Computed values

[DFT (PBEsol)] Cu (space group No. 225), randomly placed Ta atoms on Cu sites, defect-to-lattice-site ratio 2.9:100: Fermi-level DOS per atom = 0.34 states/(eV atom)